First-principles data

formula & symmetry & case & theory & remark & result \\
\hline
La3RhPt2In3 & P31m & neutral In(i) defect, periodic cell with 27 atoms & HISS & doubtful: a label or description may not fit the structure that was computed & DOS within ~0.4 eV of E_F 0.466 states/eV per atom \\
Rb3AuSn4 & Pmmn & (100) facet, t_film = 10.6 Å & LDA & doubtful: the gap is so narrow that the bands may be crossed or inverted & computed smallest valence-to-conduction band gap at the same k-point 0.131 eV \\